Calculated properties

When interstitial O in amorphous InGaZnO4 of low density (4.75 g/cm³) is calculated with DD-PBE0 (remark: a learned potential made the glass; not checked against measurements; it may sooner change its charge at most sites; a lower hop is often missed), the standard deviation over sites of the lowest single-hop barrier (charge 0, the O-O bond passes to another pair of O) is 0.17 eV.